## tetragonal SrAg<sub>2</sub>Si<sub>2</sub> in No. 139
DFT (PBEsol) results
ρ × λ parallel to the c axis: 12.56 10⁻¹⁶ Ω m²

## TaRh2Al3 in P4mm, on the lattice of TaAg2Al3
DFT (r2SCAN) results
remark: doubtful: a control may not isolate what it is meant to, or may not be quite as described
ρ × λ parallel to the c axis: 17.52 10⁻¹⁶ Ω m²

## tetragonal MgSc<sub>2</sub>CSb in No. 123
DFT (r2SCAN) results
ρ × λ parallel to the c axis: 18.18 10⁻¹⁶ Ω m²

## trigonal In<sub>3</sub>NAs<sub>2</sub> in No. 156, +3% axial strain in the [0001] direction
DFT (PBEsol) results
ρ × λ parallel to the c axis: 155.1 10⁻¹⁶ Ω m²
ΔE vs. the undeformed cell: 6.922 meV per atom
uniaxial tensile stress (negative in compression): 3.170 GPa

## trigonal NbV<sub>5</sub> in No. 164
DFT (PBEsol) results
ρ × λ parallel to the c axis: 5.193 10⁻¹⁶ Ω m²
Voigt-Reuss-Hill Poisson ratio ν<sub>VRH</sub>: 0.400
isotropic aggregate V<sub>P</sub>: 5.923 km/s
polycrystalline transverse sound velocity: 2.417 km/s
Debye temperature Θ<sub>D</sub> from the average sound velocity: 340.1 K

## CaAg2In in P4/mmm
DFT (r2SCAN) results
ρ × λ parallel to the c axis: 8.287 10⁻¹⁶ Ω m²

## tetragonal BaPt<sub>2</sub>Ga<sub>2</sub> in No. 139, at the lattice parameters of BaAu<sub>2</sub>Ga<sub>2</sub>
DFT (PBEsol) results
ρ × λ parallel to the c axis: 27.70 10⁻¹⁶ Ω m²

## tetragonal YCo<sub>2</sub>BSi in No. 107, at the lattice parameters of ScCo<sub>2</sub>BSi
DFT (r2SCAN) results
ρ × λ parallel to the c axis: 7.487 10⁻¹⁶ Ω m²

## tetragonal Ta<sub>3</sub>Si in No. 139
DFT (PBEsol) results
ρ × λ parallel to the c axis: 12.44 10⁻¹⁶ Ω m²

## tetragonal TaNi<sub>3</sub>Al<sub>2</sub> in No. 123, at the lattice parameters of TaIr<sub>3</sub>Al<sub>2</sub>
DFT (r2SCAN) results
ρ × λ parallel to the c axis: 10.22 10⁻¹⁶ Ω m²

## tetragonal SrLaYAg in No. 99, at the lattice parameters of CaLaYAg
DFT (PBEsol) results
ρ × λ parallel to the c axis: 20.02 10⁻¹⁶ Ω m²

## PdInSn in P42/mmc
DFT (PBEsol) results
ρ × λ parallel to the c axis: 13.39 10⁻¹⁶ Ω m²

## WRu3Cu2 in P4/mmm
DFT (r2SCAN) results
ρ × λ parallel to the c axis: 11.01 10⁻¹⁶ Ω m²

## PtAlSi in P4/nmm
DFT (PBEsol) results
ρ × λ parallel to the c axis: 15.06 10⁻¹⁶ Ω m²

## rhombohedral CuAgSn in No. 166
DFT (r2SCAN) results
ρ × λ parallel to the c axis: 22.96 10⁻¹⁶ Ω m²

## rhombohedral BaSrPdMg in No. 160
DFT (r2SCAN) results
ρ × λ parallel to the c axis: 31.29 10⁻¹⁶ Ω m²

## rhombohedral Li<sub>2</sub>B in No. 166
DFT (PBEsol) results
ρ × λ parallel to the c axis: 35.25 10⁻¹⁶ Ω m²

## Zr2WMo3 in R-3m
DFT (r2SCAN) results
ρ × λ parallel to the c axis: 13.23 10⁻¹⁶ Ω m²

## ZrNi2Zn3 in P6/mmm
DFT (r2SCAN) results
ρ × λ parallel to the c axis: 8.073 10⁻¹⁶ Ω m²

## tetragonal BaScZn in No. 123
DFT (r2SCAN) results
ρ × λ parallel to the c axis: 16.11 10⁻¹⁶ Ω m²

## Au4SnSb in P4mm
DFT (r2SCAN) results
remark: doubtful: it relaxed to a cell whose proportions differ from the given one's by over 8%
ρ × λ parallel to the c axis: 14.40 10⁻¹⁶ Ω m²

## MoAgPt in I4mm, on the lattice of MoRhPt
DFT (PBEsol) results
ρ × λ parallel to the c axis: 13.77 10⁻¹⁶ Ω m²

## tetragonal WGeSi in No. 107
DFT (r2SCAN) results
ρ × λ parallel to the c axis: 45.12 10⁻¹⁶ Ω m²

## CuY2ScN in P4/mmm
DFT (r2SCAN) results
ρ × λ parallel to the c axis: 20.14 10⁻¹⁶ Ω m²

## tetragonal Au<sub>3</sub>Li in No. 123
DFT (PBEsol) results
ρ × λ parallel to the c axis: 12.33 10⁻¹⁶ Ω m²

## trigonal LaScNi<sub>2</sub>Sn<sub>2</sub> in No. 164
DFT (r2SCAN) results
ρ × λ parallel to the c axis: 21.27 10⁻¹⁶ Ω m²

## Sr4ZnAu in P4/mmm
DFT (r2SCAN) results
remark: doubtful
ρ × λ parallel to the c axis: 15.61 10⁻¹⁶ Ω m²

## tetragonal TiMoGe in No. 139
DFT (PBEsol) results
ρ × λ parallel to the c axis: 11.50 10⁻¹⁶ Ω m²

## tetragonal Ti<sub>3</sub>Zn<sub>2</sub>Si in No. 123
DFT (r2SCAN) results
ρ × λ parallel to the c axis: 37.37 10⁻¹⁶ Ω m²